* InAl3O6 in Cm, No. 8: DFT-HSE06 calculated energy gap 5.12 eV
* WTaC2 in P-3m1, No. 164: DFT-r2SCAN calculated energy gap 0.00 eV